Calculated properties

When Zn_Si-C_Si in Si (charge 0, spin 1, about C3v symmetry, nucleus: Si with 3 Si at 2.35 Å and 1 Zn at 2.55 Å, with the most spin, mean of 3 alike) is calculated with r2SCAN on HSE06 geometries, the Voronoi spin population of the atom is 0.233 electrons.